GW (G₀W₀@r²SCAN) gives KZnP (P63/mmc) (start: r²SCAN) a calculated band-gap energy of 1.9 eV.

DFT-r2SCAN predicts that Ni4H3 (I4/mmm) has a calculated band-gap energy of 0.0 eV.

DFT-HSE06 predicts that Zn₃Ca₃Te₂O₁₂ garnet has a calculated band-gap energy of 4.3 eV.

B3LYP gives orthorhombic Sn₁₂PtGe₁₁O₄₈ (Cmmm) a calculated band-gap energy of 2.8 eV.

DFT-r2SCAN gives orthorhombic Al₁₇IrZr₃₆C₁₈ (Amm2) a calculated band-gap energy of 0.0 eV.

DFT-HSE06 gives tetragonal Cu₁₄Ni₁₅TiH₁₆ (P4) a calculated band-gap energy of 0.0 eV.

DFT-HSE06 predicts that triclinic Ge₇Si₂₅ (P1) has a calculated band-gap energy of 1.1 eV.

DFT-HSE06 gives monoclinic TiMgAc₂S₆ (P2₁/c) a calculated band-gap energy of 2.0 eV.

an optimally tuned hybrid with spin-orbit coupling gives triclinic BiAg₂BrClF₃ (P1̄) a calculated band-gap energy of 4.8 eV.

r²SCAN+rVV10 gives SnSiSeS (P21/m) a calculated band-gap energy of 0.6 eV.

DFT-HSE06 gives orthorhombic Ti₃ZrO₈ (Pca2₁) a calculated band-gap energy of 4.3 eV.

Measurements on Rb3Sb (Fm-3m) find a band gap of 1.0 eV (cubic, Li3Bi type, p-type). DD-RSH-CAM with spin-orbit coupling gives cubic Rb₃Sb a calculated band-gap energy of 1.5 eV.